DFT results

TaTiC2 in P4/mmm; PET-OMAD-S (machine-learned potential); bulk modulus B 271 GPa